Computed values

At the r²SCAN with HSE06 band edges level, a Ga vacancy in Cu2GaAlO4 [No. 164] (in the growth limit that most favours this defect) (remark: further charges may be stable) shows a formation energy with Fermi level at valence band top (charge -2) of 5.88 eV and a formation energy with Fermi level at valence band top (charge -3) of 7.08 eV.

At the r2SCAN level, the (100) surface of YNiAl4 [Cmcm] (ending in YNiAl4 over YNiAl4) shows a work function of 4.20 eV.

At the r2SCAN level, the (010) surface of Nb2VC2 [No. 12] (Nb2VC2-terminated, with Nb2VC2 beneath) shows an outer atoms move out from slab middle (Nb) of -0.12 Å, an outer atoms move out from slab middle (C) of 0.09 Å and an outer atoms move out from slab middle (V) of -0.13 Å.

According to r2SCAN, the (111) surface of B2 ScIr [Pm-3m] (ending in Ir over Sc and, on the other side, ending in Sc over Ir) has a mean surface energy of 2.38 J/m² and a mean tensile surface stress averaged over directions of 2.0 N/m.

At the r2SCAN level, a neutral Ti vacancy in Ti2In5 [No. 127] (Ti-rich) shows a unrelaxed formation energy of 1.53 eV and a change of net moment of 1.4 μB.

At the r2SCAN level, the C–N complex (C_i–N_C) in C [No. 227] shows a transition level above valence band (+1/0) of 0.24 eV and a transition level above valence band (0/-1) of 3.49 eV.

According to r²SCAN+rVV10 with HSE06 band edges, an Al-for-Hf substitution in HfS2 [No. 166] (in the growth limit that most favours this defect) (remark: further charges may be stable) has a formation energy with Fermi level at valence band top (charge +1) of 1.62 eV, a formation energy with Fermi level at valence band top (charge 0) of 1.58 eV and a formation energy with Fermi level at valence band top (charge -1) of 1.83 eV.

At the r²SCAN+U level, the (001) surface of double perovskite Sr2NiWO6 [No. 87] (terminated by a half-occupied layer of Sr2O2, with NiWO4 beneath) shows an outer atoms move out from slab middle (O) of 0.01 Å and an outer atoms move out from slab middle (Sr) of -0.37 Å.